First-principles data

cubic ruthenium metal (Fm$\bar{3}$m) by r²SCAN → Ru–neighbour distance averaged over the 12 closest atoms 2.680 Å